DFT results

HSE run on CaF2 [Fm-3m], interstitial K (remark: this charge state isn't settled) finished: distance from the K atom to its nearest neighbour, F (charge +1) = 2.40 Å